Simulation summary

- YIr2O6 (space group P-31m, no. 162), (11-20) surface, 7.8 Å film: DFT-HSE06 (remark: not the ground state; doubtful: the cells may differ in a second way, such as a distortion that only some of them made, so their differences needn't come from the stated change) theoretical Eg 0.0 eV
- HfPd5In4 (space group P4/mmm, no. 123), (110) surface, 9.4 Å film: HISS theoretical Eg 0.0 eV
- CoCuO3 (space group R-3, no. 148), (11-20) surface, 4.8 Å film: DFT-PBEsol (remark: doubtful) theoretical Eg 0.0 eV
- CoNi2 (space group P-3m1, no. 164), (0001) surface, 18.0 Å film: r2SCAN-L theoretical Eg 0.0 eV